DFT results

hydroxylated rutile SnO2(110) at terminal and bridging OH coverages of 4.7 and 4.7 per nm², reaction O-H* + SnBr4 → O-SnBr3* + HBr (first ligand exchange), 1.29 nm² cell; r2SCAN+rVV10 (remark: sensitive to the slab's thickness); Bader charge of the reacting H atom at the transition state 0.26 e; Bader charge of the reacting Sn atom at the transition state 1.95 e; Bader charge of the reacting Br atom at the transition state -0.26 e